Computed values

Q: What does r2SCAN+rVV10 give for an MFM capacitor at V = 0 (film: Pca21 Hf0.5Zr0.5O2 (001), both electrodes: TiN (111) with Ti termination) (8 cation planes thick, ordered alloy, rock-salt TiN strained to fit the film, abrupt single-domain model, polarization counted from cubic fluorite, with Nb in place of all the outermost cations and 1/2 O added for each outermost cation at its top interface, polarized away from the top interface, at the interface that the polarization points toward) (remark: not checked against measurements; the film became distorted at an interface; the film reconstructed here)?
A: The areal number density of film O to electrode Ti contacts is 22.7 per nm², the shortest O(film)–Ti(electrode) distance is 2.08 Å, the mean separation of film O and electrode Ti atoms in contact across the interface is 2.18 Å, the areal number density of film Hf to electrode Ti contacts is 11.4 per nm², the shortest Hf(film)–Ti(electrode) distance is 2.86 Å and the mean separation of film Hf and electrode Ti atoms in contact across the interface is 3.20 Å.